Simulation summary

PBE gives ordered Cd0.5Zn0.5Te(11-20) surface (P3m1, no. 156) (film thickness 4.4 Å) an IP of 5.63 eV.
PBEsol predicts that monoclinic InGaO3(001) surface (film thickness 5.9 Å) has an IP of 6.66 eV.
r²SCAN gives SC16 GaAs(001) surface (film thickness 7.1 Å) an IP of 5.49 eV. As measured, GaAs (F-43m) has an ionisation energy of 5.68 eV ((001) face, 4x6 reconstruction, work function plus Fermi level position).
HSEsol gives a (001)-oriented film of SiO2 (approximately 9 Å thick, with S on the outermost O sites) an IP of 7.92 eV.